compound; theory; remark; result
gas-phase protolysis MnCp2 + N2H4 → Mn(NH2NH)Cp + CpH; ωB97X-D3(BJ); a ground state's spin is unsure; "Mn-C distance (reacting bond in the first reactant) 2.39 Å; Mn-C Mayer bond order (reacting bond in the first reactant) 1.41; Hirshfeld charge on the Mn in the first reactant 0.37 e"
gaseous Mn(CO)4; PBE0-D3(BJ); a ground state's spin is unsure; "Mn-C distance (centre to ligand) 1.845 Å; intrinsic atomic orbital charge on the central Mn 0.38 e; Bader charge on the central Mn 0.91 e"